Tl2Y2S3O (No. 6), under biaxial strain of +2% in the (001) plane by r2SCAN+rVV10 => CBM effective mass 0.65 m_0